Computed values

## CdMgTe3Zn (P3m1, trigonal), neutral Zn-on-Cd antisite, 24-atom supercell, referenced to the pure elements
DFT (LDA) results
remark: doubtful: it includes the strain energy of another functional's geometry
formation energy E_f: 0.11 eV

## N2SiZn (P3m1, trigonal), neutral Si self-interstitial, 36-atom supercell, referenced to the pure elements
PET-OMat-S+D3(BJ) (machine-learned potential) results
formation energy E_f: 3.69 eV

## MoP (P63/mmc), neutral Mo vacancy (site 1 of 2), 32-atom cell, Mo-rich
LAK results
remark: doubtful: it includes the strain energy of another functional's geometry
formation energy E_f: 2.65 eV

## CSi3 (P-4m2, tetragonal), neutral Si self-interstitial, 32-atom simulation cell, Si-rich chemical potentials
DFT-r2SCAN results
remark: doubtful: it includes the strain energy of another functional's geometry
formation energy E_f: 1.88 eV

## Ge3Si11 (R3m, rhombohedral), neutral Ge vacancy (next to 4 Ge), 42-atom simulation cell, Ge-rich chemical potentials
MACE-MPA-0 (machine-learned potential) results
formation energy E_f: 1.69 eV

## BaO9Sr2Ti3 (P-3m1, trigonal), neutral Ti vacancy (site 1 of 2), 30-atom supercell, referenced to the pure elements
AM05 results
remark: doubtful: it includes the strain energy of another functional's geometry
formation energy E_f: 14.99 eV

## As3RbZn4 (P4/mmm, tetragonal), neutral As-on-Zn antisite, 32-atom supercell, referenced to the pure elements
PBEsol+D3(BJ) results
remark: doubtful: it includes the strain energy of another functional's geometry
formation energy E_f: 1.28 eV

## Ga7AlAs8 (Cm), neutral As vacancy (site 2 of 6), 32-atom cell, from the pure elements
DFT-PBE results
formation energy E_f: 2.88 eV

## CdLi4Mg3 (R-3m, rhombohedral), neutral Mg vacancy (8-fold site), 32-atom supercell, referenced to the pure elements
DFT (LDA) results
formation energy E_f: 0.75 eV

## N2OSi2 (Cmc21, orthorhombic), neutral O self-interstitial, 30-atom supercell, referenced to the pure elements
PBE+D4 results
remark: doubtful: it includes the strain energy of another functional's geometry
formation energy E_f: 1.38 eV

## zincblende AsIn (F-43m, cubic), neutral As vacancy, 32-atom simulation cell, As-rich chemical potentials
SevenNet-0 (machine-learned potential) results
formation energy E_f: 1.43 eV

## Ge8S2Se3Te3 (Pm, monoclinic), neutral Se vacancy (site 2 of 3), 32-atom supercell, referenced to the pure elements
r²SCAN+rVV10 results
remark: doubtful: it includes the strain energy of another functional's geometry
formation energy E_f: 2.59 eV

## GeSiTi (C2/c, monoclinic), neutral Ge-on-Ti antisite, 36-atom supercell, referenced to the pure elements
DFT (LDA) results
remark: doubtful: it includes the strain energy of another functional's geometry
formation energy E_f: 4.02 eV

## MoTa (R-3m, rhombohedral), neutral Mo-on-Ta antisite (next to 2 Mo and 6 Ta), 32-atom simulation cell, Ta-rich chemical potentials
r²SCAN+rVV10 results
remark: doubtful: it includes the strain energy of another functional's geometry
formation energy E_f: -0.21 eV

## CsLuS2 (P63/mmc), neutral Lu vacancy, 32-atom cell, from the pure elements
PBE+D3(BJ) results
remark: doubtful: it includes the strain energy of another functional's geometry
formation energy E_f: 9.78 eV

## Al3Ga4N8Sc (Pm, monoclinic), neutral Ga vacancy (site 1 of 4), 32-atom supercell, referenced to the pure elements
DFT-PBEsol results
remark: doubtful: the cell, or its vacuum, may be too small for this result
formation energy E_f: 7.02 eV

## cubic perovskite BaMoO3 (Pm-3m), neutral Mo vacancy, 35-atom cell, from the pure elements
DFT (LDA) results
remark: doubtful: it includes the strain energy of another functional's geometry
formation energy E_f: 1.96 eV

## Ga2NP (P3m1, trigonal), neutral P vacancy (site 1 of 3), 36-atom supercell, referenced to the pure elements
PBE+D3(BJ) results
remark: doubtful: it includes the strain energy of another functional's geometry
formation energy E_f: 1.71 eV

## PtSi2Ti (Pm, monoclinic), neutral Pt vacancy (next to 4 Pt and 6 Si), 32-atom supercell, referenced to the pure elements
PET-OMAD-S (machine-learned potential) results
formation energy E_f: 1.99 eV

## CdZnTe2 (R3m), neutral Zn vacancy, 28-atom cell, from the pure elements
PET-MAD-S 1.6 (machine-learned potential) results
formation energy E_f: 2.35 eV

## MoW2 (P-3m1, trigonal), neutral W-on-Mo antisite, 27-atom simulation cell, Mo-rich chemical potentials
DFT (LDA) results
remark: doubtful: it includes the strain energy of another functional's geometry
formation energy E_f: -0.01 eV

## PtS2Se2Sn (P3m1, trigonal), neutral Pt-on-S antisite (next to 3 Sn), 24-atom supercell, referenced to the pure elements
PET-MAD-S 1.6 (machine-learned potential) results
remark: doubtful: it includes the strain energy of another functional's geometry
formation energy E_f: 1.77 eV

## NbTi3Si3Ge (Pm), neutral H interstitial, 32-atom cell, from the pure elements
DFT-PBE results
remark: doubtful: it includes the strain energy of another functional's geometry
formation energy E_f: 0.27 eV

## Al3Ni (Cmmm, orthorhombic), neutral Al vacancy (next to 10 Al and 2 Ni), 32-atom simulation cell, Ni-rich chemical potentials
DFT-PBEsol results
remark: doubtful
formation energy E_f: 0.30 eV